DFT results

cubic Tl3CeF6 in Fm-3m; hybrid DFT (HSE06); total magnetic moment per atom 0.10 μB per atom
rhombohedral LaCrO3 in R-3c; revPBE; total magnetic moment per atom 0.00 μB per atom
orthorhombic ZrCr3N4 in Cmmm, at a pressure of 6 GPa; DFT (PBE); total magnetic moment per atom 1.00 μB per atom
rhombohedral EuSrAsI in R3m, under +2.25% shear between [1-100] and [0001]; HSEsol; total magnetic moment per atom 1.75 μB per atom
MnCoNi6 in P4/mmm, +1.6% biaxial strain in the (001) plane; LAK; total magnetic moment per atom 1.29 μB per atom
cubic MgEu in Pm-3m, -3% [001] uniaxial strain; DFT-LDA; total magnetic moment per atom 3.63 μB per atom
tetragonal FeAg in P4/mmm; WC; total magnetic moment per atom 1.40 μB per atom
SrCa2Fe2O5 in Immm; DFT (r2SCAN); total magnetic moment per atom 0.00 μB per atom
trigonal Co9Cu5 in P3m1; DFT (PBEsol); total magnetic moment per atom 0.98 μB per atom
cubic Ba2YRuO6 in Fm-3m; revPBE; total magnetic moment per atom 0.30 μB per atom
hexagonal Co2AgPd in P-6m2, +0.8% [1-100] uniaxial strain; DFT (PBE); total magnetic moment per atom 0.97 μB per atom
rhombohedral GdYBi2 in R-3m; DFT (PBEsol); total magnetic moment per atom 1.74 μB per atom
trigonal TiMo2ReS8 in P3m1, +3% biaxial strain parallel to (0001); DFT-LDA; total magnetic moment per atom 0.00 μB per atom
sarcopside-type Ni3P2O8 in P21/c, at 9 GPa; DFT (PBEsol); total magnetic moment per atom 0.46 μB per atom
tetragonal MnAu2 in I4/mmm; DFT-LDA; total magnetic moment per atom 1.33 μB per atom; vs experiment: saturation moment per atom = 1.16 μB (tetragonal, in a saturating field, field-induced ferromagnetic state, extrapolated to infinite field and 0 K, magnetization)
orthorhombic HfNbTi2O8 in Cmm2; DFT-LDA; total magnetic moment per atom 0.00 μB per atom